- Ag2RhIn (P4/mmm, No. 123): DFT (r2SCAN) Fermi-level DOS projected onto Ag 4d orbitals (per eV per Ag atom) 0.024, Fermi-level DOS projected onto Rh 4d orbitals (per eV per Rh atom) 0.35, Fermi-level DOS projected onto In 5s orbitals (per eV per In atom) 0.057, Fermi-level DOS projected onto In 5p orbitals (per eV per In atom) 0.24
- monoclinic Cr3Se4 (C2/m, No. 12): DFT (r2SCAN) Fermi-level DOS projected onto Cr 3d orbitals (per eV per Cr atom) 0.37, Fermi-level DOS projected onto Se 4p orbitals (per eV per Se atom) 0.14
- CuTe (P4/nmm): r2SCAN+rVV10 Fermi-level DOS projected onto Cu 3d orbitals (per eV per Cu atom) 0.24, Fermi-level DOS projected onto Te 5s orbitals (per eV per Te atom) 0.011, Fermi-level DOS projected onto Te 5p orbitals (per eV per Te atom) 0.70
- CaPdAu6 (P4/mmm, No. 123): DFT (r2SCAN) Fermi-level DOS projected onto Ca 3d orbitals (per eV per Ca atom) 0.24, Fermi-level DOS projected onto Pd 4d orbitals (per eV per Pd atom) 0.29, Fermi-level DOS projected onto Au 5d orbitals (per eV per Au atom) 0.11